DFT results

formula, space group, method, atomic volume [Å³/atom]
hexagonal GeSb2Te4, -, r2SCAN+rVV10, 31
Sr3Hg3Sb4, "P2/m, monoclinic", r²SCAN, 34